Crystal; Symmetry; Method; Remark; Mean electronic dielectric constant ε_∞; Direction-averaged n(0)
Mg3HfZr2Ir3In3; Imm2, #44; PBEsol; doubtful; 20.04; 4.476
Y2SeH4; R-3m, #166; PBEsol; doubtful; 8.969; 2.995